Q: What does optPBE-vdW give for neutral antisite Al on the Pt sublattice (Al_Pt) in tetragonal Al2Ni2PtCoMn2 [P-4m2] (supercell size: 32 atoms, reference: pure elements) (remark: doubtful: it includes the strain energy of another functional's geometry)?
A: The defect formation energy is 1.13 eV.

Q: What does HISS give for tetragonal Ni6InSb (nickel indium antimonide) [P4/mmm] (remark: doubtful: the average over energy may be far from the value at the Fermi level itself, and can even change the other way)?
A: The density of states within about 0.4 eV of the Fermi level is 0.441 states/eV per atom.

Task: estimate the PET-OMat-S (machine-learned potential) result for Al substituting for Si in Ti2Mn2Ir2GaSi [P-4m2] (1 in 4).
Answer: substitution energy 0.27 eV

Q: What does r2SCAN give for tetragonal PoSe [P4/mmm]?
A: The density is 7.813 g/cm³, the mean distance to the nearest neighbour is 2.939 Å, the mean distance from Po to its 6 nearest neighbours is 3.140 Å and the mean distance from Se to its 6 nearest neighbours is 3.140 Å.